Compound	System	Theory	Remark	log10 of the Ru(0001)/AlN uptake rate ratio at 150 °C	log10 of the Ru(0001)/AlN uptake rate ratio at 250 °C	log10 of the Ru(0001)/AlN uptake rate ratio at 350 °C
bare Ru(0001) versus AlN(0001), with NH2 on three in four of the top Al atoms and NH3 on the rest	initial uptake of tricarbonyl(trimethylenemethane)ruthenium after the inhibitor butanal (100 Pa; a full layer wherever it stays), precursor at 10 Pa	transition-state theory on rev-vdW-DF2//r²SCAN+rVV10 (no better than guessing on published processes)	this method missed its lab check on sticking probabilities; first steps on ideal surfaces, not a film's selectivity; this approach missed its lab check on selectivity; uptake on AlN is rough; uptake on Ru(0001) may be too high	7.8	6.0	4.8